formula & system & theory & remark & shortest bond length Si-Si [Å] & longest bond length Si-Si [Å] & bond length Si-F (to the adsorbate) [Å] \\
\hline
Si(110) with a full monolayer of H, one bound to each top Si atom & surface Si atom (bonded to 3 Si, and to F of the adsorbate; level with the adsorbate-free surface's top heavy atom) beside reacted NF3 (split into F2HN (with H from the slab, with no bond to the surface) and F (on Si)), adsorbed at a surface density of 0.80 × 10¹⁴ per cm² & r²SCAN+rVV10 & other products may be lower & 2.34 & 2.35 & 1.64 \\